First-principles data

## K2Li4SbAs in Pmm2
AM05 results
arithmetic mean of the Voigt and Reuss shear moduli: 11.72 GPa
Hill Young's modulus E_H: 28.93 GPa
maximum phonon frequency at Γ (simulation cell): 426.6 1/cm
ΔE_mix vs. Pmmn KLi2As and Pmmn KLi2Sb: 6.454 meV/atom
Hill-averaged Poisson ratio: 0.235
aggregate compressional wave velocity V_P: 3.705 km/s

## orthorhombic PbSn3Te2Se2 in Cmmm, #65
PET-OMAD-S (machine-learned potential) results
arithmetic mean of the Voigt and Reuss shear moduli: 21.56 GPa
Hill Young's modulus E_H: 55.68 GPa
maximum phonon frequency at Γ (simulation cell): 133.3 1/cm
Hill-averaged Poisson ratio: 0.292
aggregate compressional wave velocity V_P: 3.263 km/s
v_t (polycrystal): 1.770 km/s

## monoclinic Y3Sc2AlN6 in C2/m, #12
PBEsol results
arithmetic mean of the Voigt and Reuss shear moduli: 122.1 GPa
Hill Young's modulus E_H: 301.4 GPa
Hill-averaged Poisson ratio: 0.234
aggregate compressional wave velocity V_P: 8.174 km/s
v_t (polycrystal): 4.817 km/s
elastic-constant Debye temperature T_D: 688.5 K

## ZrMnPt2 in I-4m2
PET-OMat-S (machine-learned potential) results
arithmetic mean of the Voigt and Reuss shear moduli: 65.28 GPa
Hill Young's modulus E_H: 170.4 GPa
elastic stiffness coefficient c11: 220.7 GPa
elastic stiffness coefficient c12: 153.6 GPa
elastic stiffness coefficient c13: 103.2 GPa
elastic stiffness coefficient c33: 179.6 GPa

## hexagonal Ta6FeAlGa in P-6, #174
SevenNet-l3i5 (machine-learned potential) results
arithmetic mean of the Voigt and Reuss shear moduli: 44.59 GPa
Hill Young's modulus E_H: 122.5 GPa
maximum phonon frequency at Γ (simulation cell): 343.4 1/cm
Hill-averaged Poisson ratio: 0.374
aggregate compressional wave velocity V_P: 4.066 km/s
v_t (polycrystal): 1.826 km/s

## In3Bi2SbS6 in Cm
r2SCAN+rVV10 results
arithmetic mean of the Voigt and Reuss shear moduli: 8.58 GPa
Hill Young's modulus E_H: 23.54 GPa
Hill-averaged Poisson ratio: 0.372

## tetragonal Cs2MgI4 in I4/mmm, #139
r2SCAN results
arithmetic mean of the Voigt and Reuss shear moduli: 5.44 GPa
Hill Young's modulus E_H: 14.34 GPa
elastic stiffness coefficient c11: 24.46 GPa
elastic stiffness coefficient c12: 6.26 GPa
elastic stiffness coefficient c13: 7.88 GPa
elastic stiffness coefficient c33: 25.65 GPa

## monoclinic WInO4 in C2/m, #12
PET-OMat-S (machine-learned potential) results
remark: doubtful: it relaxed to a cell whose proportions differ from the given one's by over 8%
arithmetic mean of the Voigt and Reuss shear moduli: 76.02 GPa
Hill Young's modulus E_H: 200.2 GPa
maximum phonon frequency at Γ (simulation cell): 770.6 1/cm
Hill-averaged Poisson ratio: 0.316
aggregate compressional wave velocity V_P: 5.981 km/s
v_t (polycrystal): 3.100 km/s

## monoclinic Bi3SbTe6 in P2_1/m, #11
PBEsol results
arithmetic mean of the Voigt and Reuss shear moduli: 8.81 GPa
Hill Young's modulus E_H: 23.95 GPa
Hill-averaged Poisson ratio: 0.359
aggregate compressional wave velocity V_P: 2.332 km/s
v_t (polycrystal): 1.094 km/s

## rhombohedral Fe2Co2Al in R-3m, #166
MACE-MPA-0 (machine-learned potential) results
arithmetic mean of the Voigt and Reuss shear moduli: 100.0 GPa
Hill Young's modulus E_H: 258.1 GPa
elastic stiffness coefficient c11: 368.4 GPa
elastic stiffness coefficient c12: 139.3 GPa
elastic stiffness coefficient c13: 108.7 GPa
elastic stiffness coefficient c33: 392.4 GPa

## tetragonal LaAu2ZnAl in I-4m2, #119
PET-OMAD-S (machine-learned potential) results
arithmetic mean of the Voigt and Reuss shear moduli: 11.62 GPa
Hill Young's modulus E_H: 33.43 GPa
elastic stiffness coefficient c11: 92.00 GPa
elastic stiffness coefficient c12: 88.88 GPa
elastic stiffness coefficient c13: 88.18 GPa
elastic stiffness coefficient c33: 120.5 GPa

## tetragonal Ru2CoCuAl2 in P4/mmm, #123
SevenNet-0 (machine-learned potential) results
arithmetic mean of the Voigt and Reuss shear moduli: 53.86 GPa
Hill Young's modulus E_H: 149.0 GPa
elastic stiffness coefficient c11: 235.4 GPa
elastic stiffness coefficient c12: 185.4 GPa
elastic stiffness coefficient c13: 203.7 GPa
elastic stiffness coefficient c33: 277.3 GPa

## Ta6W5Al in Immm
EAM (force field) results
arithmetic mean of the Voigt and Reuss shear moduli: 84.27 GPa
Hill Young's modulus E_H: 221.9 GPa
Hill-averaged Poisson ratio: 0.316
aggregate compressional wave velocity V_P: 4.365 km/s
v_t (polycrystal): 2.263 km/s
elastic-constant Debye temperature T_D: 292.8 K

## Ca2In2S5 in P-3m1
PET-OMAD-S+D3(BJ) (machine-learned potential) results
arithmetic mean of the Voigt and Reuss shear moduli: 12.86 GPa
Hill Young's modulus E_H: 35.39 GPa
elastic stiffness coefficient c11: 77.27 GPa
elastic stiffness coefficient c12: 38.64 GPa
elastic stiffness coefficient c13: 31.17 GPa
elastic stiffness coefficient c33: 72.65 GPa

## orthorhombic HfZr2N in Immm, #71
MACE-MPA-0 (machine-learned potential) results
arithmetic mean of the Voigt and Reuss shear moduli: 58.28 GPa
Hill Young's modulus E_H: 150.7 GPa
Hill-averaged Poisson ratio: 0.293
aggregate compressional wave velocity V_P: 4.822 km/s
v_t (polycrystal): 2.609 km/s
elastic-constant Debye temperature T_D: 329.7 K

## monoclinic ReMo2WB8 in Pm, #6
PET-MAD-S 1.6 (machine-learned potential) results
arithmetic mean of the Voigt and Reuss shear moduli: 190.7 GPa
Hill Young's modulus E_H: 462.4 GPa
maximum phonon frequency at Γ (simulation cell): 888.0 1/cm
ΔE_mix vs. R3m MoWB4 and R3m ReMoB4: -0.269 meV/atom
Hill-averaged Poisson ratio: 0.212
aggregate compressional wave velocity V_P: 7.257 km/s